[HSE06@PBE] Cl6 Cs1 Rb1 Sn2 [P4/mmm]: theoretical band gap = 1.04 eV
[GW (G0W0@PBE)] galena (lead sulphide): theoretical band gap = 0.79 eV [expt.: band gap = 0.41 eV (direct)]
[LDA] Fe1 Mn1 Ni6 [P4/mmm], under biaxial strain of +1.6% in the (001) plane, other dimensions fixed: theoretical band gap = 0.00 eV
[r²SCAN] cubic ZrO2 [Fm-3m]: theoretical band gap = 3.91 eV [expt.: band gap = 5.8 eV (cubic fluorite, indirect)]